crystal & symmetry & case & functional & remark & configurational energy (P1 ordering taken as zero) [meV per atom] \\
\hline
Cd₂SnGeP₃As & Pm & - & OFR2 & doubtful: it includes the strain energy of another functional's geometry & 77.80 \\
Y2CBrCl & Cm & Cm order & r²SCAN+D3(BJ) & - & -0.005 \\
Ba₂SiGeTe₆ & P1̄ & P1̄ chemical order, 100% hetero-pairs & r2SCAN meta-GGA & - & -0.299 \\
Cd2SnSe3S & Cc & - & HSE06 hybrid DFT & - & 73.92 \\
Ag₂ZnAsSeS₃ & Cm & Cm chemical order, 50% hetero-pairs & WC & doubtful: it includes the strain energy of another functional's geometry & 3.119 \\
SrAg₂GeS₃Se & P2₁ & - & M06-SX & doubtful: it includes the strain energy of another functional's geometry & -0.535 \\
MgGaAlS₃Se & Cc & - & r2SCAN meta-GGA & - & 39.20 \\
CuTaVO₆ & P1̄ & P1̄ chemical order, 33% hetero-pairs & HSE06 hybrid DFT & not the ground state; doubtful: it includes the strain energy of another functional's geometry & -17.09 \\